Simulation summary

LDA run on copper dibromide (space group C2/m), -0.8% biaxial strain in the (001) plane finished: density of states within about 0.2 eV of the Fermi energy = 0.664 states/eV per atom, avg. Fermi velocity v_F = 3.514 10⁵ m/s
r2SCAN run on NiSc (space group Pm-3m), -1.5% biaxial strain in the (001) plane (remark: doubtful: the k-mesh, or the interpolation on it, may be too coarse) finished: density of states within about 0.2 eV of the Fermi energy = 0.614 states/eV per atom
PBE run on SrPbGe2O6 (space group P4/mmm) finished: density of states within about 0.2 eV of the Fermi energy = 0.010 states/eV per atom
SCAN run on SnSi3C2Ge2 (space group Cmm2), at 5 GPa finished: density of states within about 0.2 eV of the Fermi energy = 0.188 states/eV per atom
WC run on SrCo2ZrO6 (space group P4/mmm), at 12 GPa (remark: doubtful) finished: density of states within about 0.2 eV of the Fermi energy = 0.336 states/eV per atom
LDA run on CsCl-type ScAg finished: density of states within about 0.2 eV of the Fermi energy = 0.880 states/eV per atom, avg. Fermi velocity v_F = 4.184 10⁵ m/s
SCAN run on CePt2Si2 (space group P4/nmm) finished: density of states within about 0.2 eV of the Fermi energy = 0.644 states/eV per atom
PBEsol run on Al2Cu (space group C2/m), +1% biaxial strain in the (001) plane, other dimensions held finished: density of states within about 0.2 eV of the Fermi energy = 0.278 states/eV per atom
LDA run on Mn2GaAl2Ge (space group P4mm), +1.6% biaxial strain in the (001) plane finished: density of states within about 0.2 eV of the Fermi energy = 0.426 states/eV per atom, spin polarisation of the electronic states near the Fermi level = -12.68 %, maximum atom-resolved spin moment = 2.251 μB
LDA run on HfSnSe4, 2D sheet, +2% uniaxial strain along a shortest lattice vector, other dimensions held finished: density of states within about 0.2 eV of the Fermi energy = 0.235 states/eV per atom
PBE run on SrPdZnGe2 (space group I-4m2), +1.5% uniaxial strain along [100] (remark: doubtful) finished: density of states within about 0.2 eV of the Fermi energy = 0.346 states/eV per atom, strain energy E_s = 1.331 meV atom⁻¹
LDA run on Mn3Co3Pt2 (space group P4mm), +2.4% uniaxial strain along [110] (remark: not the ground state) finished: density of states within about 0.2 eV of the Fermi energy = 1.352 states/eV per atom, spin polarisation of the electronic states near the Fermi level = -28.30 %, maximum atom-resolved spin moment = 3.282 μB
r2SCAN run on Mg4N (space group Pm-3m) finished: density of states within about 0.2 eV of the Fermi energy = 0.344 states/eV per atom
MS2 run on nickel monosilicide (space group Pmmn), -4.5% uniaxial strain along [001] finished: density of states within about 0.2 eV of the Fermi energy = 0.249 states/eV per atom, avg. Fermi velocity v_F = 6.105 10⁵ m/s, strain energy E_s = 33.47 meV atom⁻¹, applied uniaxial stress (σ > 0 for tension) = -22.50 GPa
AM05 run on LaCoO3 (space group R-3c) (remark: doubtful) finished: density of states within about 0.2 eV of the Fermi energy = 0.681 states/eV per atom
PBEsol run on Sc2Hf3C4B (space group R3m) finished: density of states within about 0.2 eV of the Fermi energy = 0.425 states/eV per atom